{"compound": "TaMoS3Se", "space_group": "P3m1", "method": "r2SCAN+D3(BJ)", "a [angstrom]": 3.281, "cell length c [angstrom]": 12.41}
{"compound": "AlGaIn₂O₆", "space_group": "R3", "method": "DFT (PBE)", "a [angstrom]": 5.265, "cell length c [angstrom]": 13.80}
{"compound": "Al₄PBi₂Sb", "space_group": "P3m1", "method": "DFT (PBE)", "a [angstrom]": 4.331, "cell length c [angstrom]": 14.31, "density [g/cm³]": 4.848, "mean nearest-neighbor separation [angstrom]": 2.610, "minimum interatomic distance [angstrom]": 2.402}
{"compound": "rutile MgF₂", "system": "Zn-on-Mg substitution, 1 of 8 replaced", "method": "r2SCAN meta-GGA", "a [angstrom]": 4.633, "cell length c [angstrom]": 3.057, "average bond length at the dopant site (6 nearest neighbors) [angstrom]": 2.027, "change in cell volume per atom [%]": 0.825}